Calculated properties

VPd2Au (11-20) surface (space group R3m), 4.1 Å film; HSE06 hybrid DFT (remark: doubtful: it includes the strain energy of another functional's geometry); surface formation energy: 1.44 J/m^2
Hf3TaNb2C6 (010) surface (space group C2/m), 4.8 Å film; DFT (PBEsol); surface formation energy: 3.75 J/m^2
Nb5Mo4 (space group I4/mmm), (100) surface, 14.4 Å film; r2SCAN meta-GGA; surface formation energy: 3.44 J/m^2
CsTiTe2 (001) surface (space group C2/c), 8.8 Å film; DFT-LDA (remark: doubtful: it includes the strain energy of another functional's geometry); surface formation energy: 0.56 J/m^2
MgCdTe2 (space group Pmc21), (110) surface, 11.9 Å film; HSE06 hybrid DFT; surface formation energy: 0.27 J/m^2
CaAuSb (10-10) surface (space group P63mc), 4.0 Å film; SG4 (remark: doubtful: it includes the strain energy of another functional's geometry); surface formation energy: 0.82 J/m^2
Pt4Au (101) surface (space group I4/m), 10.0 Å film; HSE06 hybrid DFT (remark: doubtful: it includes the strain energy of another functional's geometry); surface formation energy: 1.88 J/m^2
ordered Ga0.2Al0.8P0.8As0.2 (010) surface (space group Cm), 3.9 Å film; r2SCAN meta-GGA; surface formation energy: 0.77 J/m^2